First-principles data

| formula | space group | experimental value | theory | remark | energy of formation [eV/atom] |
|---|---|---|---|---|---|
| AlBNP | P-6m2 | - | r2SCAN+D3(BJ) | - | -0.6 |
| orthorhombic PdNiSi | Amm2, No. 38 | - | DFT-PBEsol | - | -0.6 |
| tetragonal PbTiO2S | P4mm, No. 99 | - | MS2 | doubtful: it includes the strain energy of another functional's geometry | -1.9 |
| orthorhombic ZrSi2O6 | C222, No. 21 | - | rev-vdW-DF2 | doubtful: it includes the strain energy of another functional's geometry | -3.0 |
| rutile TaO2 | P42/mnm | - | DFT-PBE | - | -2.6 |
| tetragonal LuPtIn2 | P4/mmm, No. 123 | - | DFT-PBE | doubtful: it includes the strain energy of another functional's geometry | -0.5 |
| tetragonal MnFePtPd | P4mm, No. 99 | - | DFT-PBE | not the ground state; doubtful: it includes the strain energy of another functional's geometry | 0.0 |
| trigonal YInN2 | P3m1, No. 156 | - | PET-MAD-S 1.6+D3(BJ) (machine-learned potential) | - | -1.1 |
| orthorhombic TiTaAl2 | Amm2, No. 38 | - | optB88-vdW | doubtful: it includes the strain energy of another functional's geometry | -0.3 |
| hexagonal lanthana | P6/mmm, No. 191 | La2O3 (A-type, P-3m1): formation enthalpy -3.719 eV/atom | PBE+D3 | doubtful: it includes the strain energy of another functional's geometry | -3.1 |
| TlSe-type InTlTe2 | I4/mcm | - | PET-MAD-S 1.6 (machine-learned potential) | - | -0.5 |
| tetragonal ordered In0.5Ga0.5 | I-4m2, No. 119 | - | PET-OMAD-S (machine-learned potential) | - | 0.1 |
| Au2In | P63/mmc | - | PW91 | doubtful: it includes the strain energy of another functional's geometry | -0.1 |
| Mg2EuCu9 | P63/mmc | - | MACE-MPA-0 (machine-learned potential) | - | -0.1 |
| hexagonal MgGa2C2 | P-6m2, No. 187 | - | DFT-PBEsol | - | 0.8 |
| ZrTaW2Mo4 | R-3m | - | DFT-PBE | doubtful: it includes the strain energy of another functional's geometry | -0.1 |